Calculated properties

Q: What does rev-vdW-DF2 give for the band of the antisymmetric Si-O stretch of O bonded to two Si (one mode per cell) at the reacting site before the step O-SiMe3* + Si2Cl6 → O-Si(SiCl3)Cl2* + SiMe3Cl (earlier: SiMe3(NMe2) binds at O-H and loses NMe2 as HNMe2; SiCl3 = trichlorosilyl) on α-cristobalite SiO2(101) with 4.9 single silanols per nm² (1.6 nm² cell)?
A: The mean length of the stretching bonds is 1.640 Å.